| Crystal | Symmetry | Case | Method | Remark | Electron affinity [eV] | experiment |
|---|---|---|---|---|---|---|
| Ga₂NAs | - | film, in (11-20) orientation,, about 7 Å thick (on the ordered crystal's own axes) | WC | - | 4.30 | - |
| (010)-oriented TlBiCl₄ surface | Cmmm, No. 65 | 15.2 Å film | PBEsol | - | 4.70 | - |
| (010)-oriented Y₂HfGeO₇ surface | Cm, No. 8 | 13.9 Å film | HSE06@PBE | - | 1.63 | - |
| LiMnPO₄ (lithium manganese(II) phosphate) | I-4, No. 82 | (100) facet, 12.1 Å film | PBEsol | - | 3.85 | - |
| YSc2N3 | - | (110) film, about 9 Å thick ({100} on the underlying cubic axes) | r2SCAN+D3(BJ)-ATM | - | 2.82 | - |
| BN (boron nitride) | - | isolated sheet | TPSS | - | 0.98 | - |
| Bi2InSbTe6 | Pm | sheet, 1 layer | PBE+D3(BJ) | doubtful | 4.73 | - |
| (110)-oriented chalcopyrite CGSe surface | - | 8.0 Å film | LDA | - | 4.36 | CuGaSe2 (I-42d): electron affinity 4 eV |
| (110)-oriented zinc-blende indium monoantimonide surface | F-43m, No. 216 | 11.6 Å film | HSE06 | - | 3.70 | electron affinity 4.59 eV (single crystal, (110) face, photoelectric threshold minus gap) |
| (100)-oriented anti-Ruddlesden-Popper Ca₄P₂O surface | - | 4.5 Å film | PBE | - | 1.98 | - |
| (11-20)-oriented hexagonal antiperovskite Ba₃NSb surface | P6₃/mmc, No. 194 | 11.4 Å film | RPBE | - | 0.54 | - |
| GeCrTe₃ | - | isolated sheet | PBEsol | - | 4.58 | - |
| InI (indium monoiodide) | Cmcm, No. 63 | (010) facet, 6.2 Å film | PBEsol | - | 2.72 | - |
| (10-10)-oriented hexagonal zinc monosulfide surface | - | 13.1 Å film | SCAN | - | 3.49 | ZnS (cubic, F-43m): electron affinity 3.9 eV (298 K) |
| (11-20)-oriented PbSb2O6-type calcium metaantimonate surface | P-31m, No. 162 | 5.3 Å film | HSE06 | - | 4.11 | - |
| (11-20)-oriented ordered In₀.₈Al₀.₂P₀.₆As₀.₄ surface | R3m, No. 160 | 8.2 Å film | LDA | - | 4.22 | - |